First-principles data

r2SCAN+D3(BJ) run on Ca2CdBr6 [C2/m] finished: heat of formation = -2.08 eV per atom
LDA run on BaMg2SeS2 [Immm, orthorhombic] finished: heat of formation = -1.70 eV per atom
PET-OMat-S (machine-learned potential) run on BeZnGe2N4 [I-4, tetragonal] finished: mean atomic volume = 10.5 Å3/atom
PET-OMAD-S (machine-learned potential) run on MgRhZn [I4mm, tetragonal] finished: single-crystal elastic constant C44 = 71.86 GPa, ν_H = 0.282, polycrystalline longitudinal sound velocity = 4.756 km/s, transverse sound velocity v_t of the polycrystalline aggregate = 2.619 km/s, elastic-constant Debye temperature T_D = 354.9 K
r²SCAN run on ScMn2Si2 [I4/mmm, tetragonal] finished: density of states within about 0.4 eV of the Fermi energy = 0.532 states/eV per atom, spin polarisation of the electronic states near the Fermi level = -17.47 %, maximum local spin moment = 2.434 Bohr magnetons
LDA run on VIr2Zn [P4/mmm, tetragonal] finished: minimum optical phonon frequency ω_min at the Γ point (imaginary modes negative) = 92.34 cm⁻¹
r²SCAN run on orthorhombic lanthanum scandate, +0.8% biaxial strain in the (001) plane finished: static ε_r = 30.7 [experiment: unstrained LaScO3 (Pnma): static permittivity 30 (298 K)]
HSE06 run on Sr3PCl3 [Pm-3m, cubic] finished: computed minimum direct energy gap = 2.472 eV